{"formula": "brannerite-type CdV2O6", "sg": "C2/m", "xc": "HSE06", "calculated band-gap energy [eV]": 3.62}
{"formula": "Rh15PdCd7LiO32", "sg": "Cm, #8", "xc": "HSE06", "calculated band-gap energy [eV]": 1.60}
{"formula": "Hf2N2ICl", "sg": "P21/m, #11", "xc": "r²SCAN+D4", "calculated band-gap energy [eV]": 2.08}
{"formula": "Li2VO2", "sg": "P-3m1", "xc": "r2SCAN", "calculated band-gap energy [eV]": 2.41}